DFT results

DFT (PBEsol) run on tetragonal BCuS2 [No. 122], Li replacing B, 1 of 10 replaced finished: ΔE_sub = -0.15 eV
hybrid DFT (HSE06) run on 1T-S2Ti, Ni replacing Ti, 1 of 9 replaced (remark: doubtful: it includes the strain energy of another functional's geometry) finished: ΔE_sub = 4.25 eV
DFT (r2SCAN) run on A15 Nb3Sn [No. 223], Au replacing Nb, 1 of 24 replaced finished: ΔE_sub = -0.05 eV
DFT (LDA) run on orthorhombic O5SiZn2 [No. 44], B replacing Si, 1 of 4 replaced (remark: doubtful: it includes the strain energy of another functional's geometry) finished: ΔE_sub = 2.59 eV
r2SCAN+rVV10 run on cubic Ge2In2O7 [No. 227], Rh replacing In, 1 of 8 replaced finished: ΔE_sub = 3.93 eV
SevenNet-l3i5 (machine-learned potential) run on orthorhombic MgNZr3 [No. 47], O replacing N, 1 of 6 replaced finished: ΔE_sub = -0.88 eV
DFT (LDA) run on 2H delafossite AgAlO2, S replacing O, 1 of 16 replaced (remark: doubtful: it includes the strain energy of another functional's geometry) finished: ΔE_sub = 4.33 eV
r2SCAN-L run on monoclinic Pb7S3Se3Te [No. 8], Sn replacing Pb (site 2 of 7), 1 of 21 replaced (remark: doubtful: it includes the strain energy of another functional's geometry) finished: ΔE_sub = 0.58 eV